1. CuPt-ordered In2PAs, +1% uniaxial strain along [0001]: PET-OMAD-S (machine-learned potential) (remark: without LO-TO splitting) highest zone-center phonon 300 cm⁻¹
2. cubic Pd-Ru compound PdRu3 (Pm-3m, #221): PBEsol (remark: without LO-TO splitting) highest zone-center phonon 217 cm⁻¹